Computed values

When CoNi<sub>2</sub>RuSi<sub>8</sub> (R3m) (+0.75% shear, axes [1-100] and [0001]) is calculated with DFT (PBE), the density of states within about 0.4 eV of the Fermi energy is 0.279 states/eV per atom.